Task: estimate the harmonic transition-state theory on r2SCAN+rVV10//rev-vdW-DF2 result for the reaction CoCp(CO)2* + H* → Co(CO)2* + CpH* on Co/Si-terminated CoSi2(110) (remark: the same calculation in rev-vdW-DF2 missed its lab check on barriers; the saddle is only one stage's, and another may be higher; DFT didn't follow the whole path).
Answer: common logarithm of the rate constant of the forward reaction in s⁻¹ per site, at 200 °C and unit coverages 4.1, common logarithm of the rate constant of the forward reaction in s⁻¹ per site, at 300 °C and unit coverages 5.8, common logarithm of the rate constant of the forward reaction in s⁻¹ per site, at 400 °C and unit coverages 7.0 and base-10 logarithm of the per-site reverse rate constant in s⁻¹ at 300 °C and unit coverages -0.5

Q: What does LAK on r2SCAN geometries give for Ge-doped Si (Fd-3m, 3.9×10²⁰ cm⁻³, 0.781 at.% substitutional Ge) (periodic dopants in the neutral charge state, lattice vectors of the r2SCAN-relaxed undoped host, spin-orbit effects omitted) (remark: not checked against measurements)?
A: The relative conduction band velocity at EF assuming one electron per dopant (doped over undoped, with the dopant-array band-folding correction) is 1, the unfolded conduction-band spectral weight at the Fermi level expected for one electron per dopant is 100 %, the contribution of germanium orbitals to the conduction band at the hypothetical Fermi surface for one electron per dopant is 0.9 % and the replaced-atom character of the undoped conduction band at the energy corresponding to a filling of one electron per dopant is 0.8 %.

Task: estimate the r2SCAN + spin-orbit coupling result for orthorhombic NbIrSi (space group Pnma, orthorhombic) (crystal structure from r2SCAN, cell edges b, a, c in order of increasing length).
Answer: specific Sharvin conductance, (001) plane 0.120 ×10¹⁵ S/m², specific Sharvin conductance, (100) plane 0.150 ×10¹⁵ S/m², specific Sharvin conductance, (010) plane 0.167 ×10¹⁵ S/m², specific Sharvin conductance, (110) plane 0.162 ×10¹⁵ S/m², specific Sharvin conductance, (101) plane 0.139 ×10¹⁵ S/m² and specific Sharvin conductance, (011) plane 0.161 ×10¹⁵ S/m²

Task: estimate the rev-vdW-DF2 result for the reaction HF* + O* → OH* + F* on W(110) (remark: not checked against measurements).
Answer: energy change of the surface reaction, each species adsorbed on its own -0.33 eV

Task: estimate the ωB97M-V//r2SCAN+rVV10 result for HfCl4 adsorbed on a full inhibitor layer of 1,2,4-triazole (bound by triazole + NH2* → C2H2N3* + NH3; 3.4 per nm²), less one molecule per cell, on amorphous Si3N4 with 4.3 NH2 and 4.3 NH per nm² (1.16 nm² cell) (remark: not checked against measurements; one patch of a glass that a learned potential made; the slab has a lower form).
Answer: adsorption energy for molecular (undissociated) adsorption, negative if favorable -2.24 eV

Task: estimate the ωB97M-V//ωB97X-D3(BJ) result for loss of PF3 from gas-phase Ir(PF3)3⁺ to form Ir(PF3)2⁺ (remark: not checked against measurements).
Answer: D(0 K) 1.96 eV

Task: estimate the HSE06 (partly with r2SCAN force constants) + T-matrix and Boltzmann transport result for an As dopant on an Al site (AsAl) in alpha-Al2O3 (space group R-3c, rhombohedral) (orientationally averaged, 1×10²⁰ cm⁻³ defects in the -2 charge state, As displaced from the lattice site on relaxation, without phonon–carrier scattering) (remark: the same calculation in r2SCAN missed its lab check on dopants that give free carriers; the defect's scattering is probably a little low).
Answer: kL (T = 300 K, boundary scattering length 20 nm) 9.37 W m⁻¹ K⁻¹, kL (T = 300 K, boundary scattering length 100 nm) 13.8 W m⁻¹ K⁻¹ and kL (T = 300 K, boundary scattering length 1000 nm) 19.7 W m⁻¹ K⁻¹

Task: estimate the scalar-relativistic ωB97M-V result for an isolated pair of neutral Ni and As atoms (lowest electronic state found, classical scattering by the repulsive part of the potential, by centre-of-mass energy) (remark: not checked against measurements).
Answer: momentum-transfer cross section at 100 eV 3.56 Å², momentum-transfer cross section at 300 eV 2.30 Å², momentum-transfer cross section at 1000 eV 1.25 Å² and momentum-transfer cross section at 3000 eV 0.631 Å²

Q: What does DFT-LDA give for Sn-substituted wurtzite ZnO (cation-site fraction 4.17%) with compensating cation vacancies (cation-site fraction 4.17%) (zero pressure, one Zn44Sn2O48 SQS, single-domain state) (remark: not checked against measurements; the gap is narrow, which makes responses unsure)?
A: The piezoelectric coefficient e33 is 1.84 C m⁻², the piezoelectric coefficient e31 is -0.50 C m⁻², the piezoelectric coefficient e15 is -0.47 C m⁻² and the effective thin-film piezoelectric coefficient e31,f is -1.55 C m⁻².

Q: What does HSE06 ΔSCF on r2SCAN+rVV10 geometries give for an O atom (in O2; bonded to O, and to Si of the surface) of reacted O2 (turned into CH3O2 (with CH3 from the slab, on Si)) on α-cristobalite SiO2(101) with 2.4 OSiMe3 and 2.4 OH per nm² (coverage 0.61 per nm²) (remark: its lab check passed, but had no case like this; one of several forms of this termination; other products may be lower; less sure, as electrons probably drifted into a level that the hole pulls down)?
A: The oxygen 1s ionisation energy referred to the adsorbate-free surface's vacuum level after calibration against a single measured line is 538.03 eV and the O 1s chemical shift referenced to the substrate's own O 1s line is 0.81 eV.

Task: estimate the LAK on r2SCAN geometries result for an O atom (bonded to 1 In, 1 Ga and 1 Zn; 3.38 Å from the defect) at an O vacancy (charge 0; the missing O was bonded to 1 In, 1 Ga and 1 Zn; nearest metals Zn at 1.4 Å, Ga at 1.7 Å, In at 1.9 Å, Zn at 2.8 Å and Zn at 3.4 Å) in low-density a-InGaZnO4 (ρ = 5.53 g/cm³) (remark: such values missed their lab check; a learned potential made the glass).
Answer: electric quadrupole coupling constant C_Q of the O-17 nucleus 4.93 MHz

Task: estimate the r2SCAN meta-GGA result for an O vacancy (charge +1; the missing O was bonded to 4 In; nearest metals In at 2.0 Å, In at 2.3 Å, In at 2.6 Å, In at 3.4 Å and In at 3.9 Å) in a-In-Ga-O (cation ratio In:Ga = 3:1) (remark: not checked against measurements; a learned potential made the glass; it may ionize in a larger cell; this form is never the stable one in HSE06).
Answer: rms EPR linewidth ΔB_rms (whole pattern, In, Ga and H hyperfine structure) 220.1 mT, root-mean-square width of the entire electron spin resonance spectrum arising from indium, gallium and hydrogen hyperfine interactions (neglecting the nucleus that broadens it most) 68.4 mT and effective fraction of the ~180-atom cell over which the spin is delocalised (participation ratio) 0.062

Q: What does rev-vdW-DF2 give for Hacac adsorbed on Ru(10-11) (Hacac: acetylacetone (enol))?
A: The shortest C-Ru distance (adsorbate C, surface Ru) is 2.13 Å, the shortest O-Ru distance (adsorbate O, surface Ru) is 2.04 Å, the maximum C-C bond length within the adsorbate is 1.51 Å and the longest C-O bond length in the adsorbate is 1.44 Å.

Task: estimate the ωB97M-V/C-PCM//B3LYP-D4 result for the aqueous cleavage of the Ga-O bond of Ga(OH)2(H2O)-OSi(OH)3 (a cluster model of a silicate of Ga) by acid hydrolysis with H3O⁺ (with 3 extra water molecules treated explicitly, 1 mol L⁻¹ etchant, via hydrolysis) (remark: this method missed its lab check; includes the metal's uptake of water; the metal may hold too few waters; forms with a further bridge, which can be much lower, were left out).
Answer: Gibbs free energy of association of the separated reactants into the reactant complex at 25 °C -5.8 kJ/mol, activation free energy ΔG‡ for breaking the Ga-O bond at 25 °C (referenced to infinitely separated reactants) 15.9 kJ/mol and ΔGPC relative to isolated reactants (T = 25 °C) 9.3 kJ/mol

Q: What does HSE06 hybrid DFT give for interstitial P in zinc-blende InP (space group F-43m) (charge +2, spin 1/2, about C3v symmetry, nucleus: In with 4 P at 2.53 to 2.75 Å, 5.04 Å from the atom with the most spin, mean of 3 alike) (remark: this charge is never the stable one)?
A: The site spin magnetisation (Voronoi-cell integration) is 0.007 electrons, the Ns↑ − Ns↓ in the atom's PAW sphere is 0.001 electrons, the PAW-sphere p spin population of the atom is 0.003 electrons and the d contribution to the site's PAW-sphere spin magnetisation is 0.001 electrons.

Q: What does r2SCAN+rVV10 give for Mo_3/CH3–Si(111) (one CH3 on each top-layer Si atom) (lowest-energy 3D or upright configuration)?
A: The minimum Mo-Mo interatomic distance in the cluster is 2.10 Å, the shortest bond length to surface H is 2.23 Å, the sum of the Bader charges of the cluster atoms is 0.19 e, the net spin magnetization of the cluster by Hirshfeld partitioning is 1.7 μB and the adhesion energy of the cluster to the support, without cluster relaxation energy (positive = attractive) is 0.79 eV.

Q: What does ωB97M-V//ωB97X-D3(BJ) give for the gas-phase dissociation RuO2(OH) → RuO(OH) + O (remark: not checked against measurements; unsure, as CCSD(T) disagrees; a ground state's spin is unsure)?
A: The BDE(0 K) is 4.37 eV.

Q: What does HSE06 hybrid DFT give for Hf-substituted wurtzite Al0.75Sc0.25N (cation-site fraction 6.25%) with compensating cation vacancies (cation-site fraction 2.08%) (fully relaxed, single Al32Sc12Hf3N48 SQS)?
A: The c-axis longitudinal speed of sound under open-circuit conditions is 8.31 km/s.

Q: What does r2SCAN meta-GGA give for an extra Ga atom in phosphosilicate glass with one P to eight Si (charge +2, mean over cells' lowest sites) (remark: this method missed its lab check; the glass is a bond-switching model)?
A: The nearest-neighbor distance of Ga is 1.92 Å.

Task: estimate the r2SCAN+rVV10 result for an isolated slab with 8 metal-atom layers built from bulk P21/c ZrO2 in the (-101) orientation (uncapped, biaxial strain: +3%) (remark: not checked against measurements).
Answer: mean bond length in cation plane 1 from each surface, averaged over both sides 2.054 Å, mean bond length in cation plane 2 from each surface, averaged over both sides 2.155 Å, mean bond length in cation plane 3 from each surface, averaged over both sides 2.187 Å and mean bond length in cation plane 4 from each surface, averaged over both sides 2.159 Å

Q: What does ωB97M-V//ωB97X-D3(BJ) give for CClBrI⁻ formation by electron attachment to gas-phase CClBrI2 with loss of a neutral iodine atom (remark: not checked against measurements)?
A: The reaction threshold energy from thermochemistry at 0 K is -0.67 eV.

Task: estimate the ωB97X-D3(BJ) result for gaseous NBr⁺ (doublet, cation of: nitrogen monobromide).
Answer: R_N–Br 1.641 Å

Task: estimate the scalar-relativistic ωB97M-V result for the isolated neutral Co–Rb diatomic system (spin-polarized (unrestricted), lowest state found) (remark: unlike r2SCAN's).
Answer: number of spin-up minus spin-down electrons with the atoms 0.5 Å apart 0.00

Q: What does ωB97M-V//r2SCAN+rVV10 give for the reaction Hf* + 4 F* + 2 SiH4(g) → Hf vacancy + HfH2F2(g) + 2 SiH3F(g) at a top Hf atom (originally bonded to 6 F) on HfF4(100) (1.52 nm² cell) (remark: r2SCAN+rVV10 missed its lab check on which materials etch)?
A: The ΔE_rxn per atom removed (overall reaction) is 5.67 eV.